When the (100) face of AlGaAg2Y [P4/nmm, tetragonal] (6.2 Å thick film) is calculated with optB88-vdW, the E_vac − EF is 3.77 eV.
We ran AM05 on CuCs2BrCl6 [I4/mmm, tetragonal] and found that its calculated band gap Eg is 0.63 eV.
We ran SOGGA on the (10-10) face of NiPd2Te6 [P-31m, trigonal] (17.9 Å thick film) and found that its E_vac − EF is 4.64 eV.
When Al6Ni2RhPt3 [I4mm, tetragonal] is calculated with r²SCAN, the D_calc is 10.01 g cm⁻³, the mean NN distance is 2.529 Å, the lattice parameter along the a axis is 4.090 Å, the lattice parameter c is 19.18 Å, the average distance from Rh to its 14 nearest neighbors is 2.769 Å and the average distance from Pt to its 14 nearest neighbors is 2.824 Å.
We ran DD-r2SCANH on Zn substituting for B in AgBGeO4 [I-4] (1 in 4) and found that its calculated energy separation between the highest filled and lowest empty states is 0.000 eV, its total spin moment ms of the cell is 1 Bohr magnetons and its maximum spin magnetic moment on a single atom is 0.130 Bohr magnetons.
We ran HSE06 on a (101)-oriented film of Cu5AgPt4 (~8 Å thick ({501} of the parent tetragonal lattice), outermost Cu replaced by Ru) (remark: doubtful) and found that its E_vac − EF is 4.83 eV.
When Cu2Ba2SO3 [Fmmm, orthorhombic] is calculated with HSE12s, the calculated band gap Eg is 0.00 eV.
We ran r²SCAN on Sc2SbBi [Pbcm, orthorhombic] and found that its density of states within about 0.4 eV of the Fermi energy is 0.236 states/eV per atom.